compound, space group, system, functional, cell volume per atom [Å^3/atom]
phenacite-type Ge₃N₄, -, -, DFT (PBEsol), 12.4
Sb₂TeSe, No. 156, -, PBE+D3(BJ), 28.8
Ge₂SbAsTe₅, No. 156, -, rev-vdW-DF2, 28.8
InAgP2O6, C2, -, PBE+D3(BJ), 13.1
AuInNI, No. 160, -, DFT-LDA, 20.4
Ge₃NiP₃, No. 4, -, DFT (PBE), 17.7
Sn₂Si₃, No. 44, +1% biaxial strain in the (100) plane, DFT (PBEsol), 25.6
SnSi₂O₆, No. 5, -, SevenNet-0 (machine-learned potential), 15.0
double perovskite Sr₂AlSbO₆, -, at 10 GPa, PET-OMAD-S (machine-learned potential), 11.1
WMoO₆, No. 4, -3% biaxial strain in the (001) plane, DFT (r2SCAN), 13.6
NaCs₃BrICl₂, No. 123, -, PET-OMat-S (machine-learned potential), 46.7
YScAuGa, P-43m, at 3 GPa, PET-MAD-S 1.6 (machine-learned potential), 20.3